formula & symmetry & system & functional & remark & result \\
\hline
A15 V3Ni & - & (111) slab & DFT (r2SCAN) & - & surface energy 2.84 J/m2 \\
Sn3Se4 & R-3m & - & DFT (r2SCAN) & - & energy of formation -0.40 eV/atom \\
monoclinic S1 Sc2 Se2 & C2/m, No. 12 & - & DFT (r2SCAN) & - & lattice thermal conductivity along c at 300 K by the Boltzmann equation in r2SCAN 3.90 W/(m K) \\
monoclinic In3 Se2 Te2 & C2/m, No. 12 & (201) slab & r²SCAN+rVV10 & - & work function 4.45 eV \\
cubic Lu2 O7 Sn2 & Fd-3m, No. 227 & - & hybrid DFT (HSE06) & - & net moment 0.00 μB/atom \\
triclinic Ca1 Cu2 O8 V2 & P-1, No. 2 & - & r²SCAN+U & - & volume 12.7 Å³/atom \\
cubic Mg1 S4 Sc2 & Fd-3m, No. 227 & (100) slab & DFT (r2SCAN) & may be polar & surface energy 0.89 J/m2 \\
monoclinic In1 O9 V3 & C2/c, No. 15 & - & r²SCAN+U & - & bulk modulus 33 GPa \\